DFT results

[revTPSS] In2GaPAs2 (I-4m2): V/N = 25.7 Å³ per atom